Calculated properties

Within PET-MAD-S 1.6 (machine-learned potential), Mg2Ag3In (P-3m1) is found to have a volume per atom of 18.5 A^3/atom. Within r²SCAN, Nb3WMo2 (Imma) is found to have a volume per atom of 16.7 A^3/atom.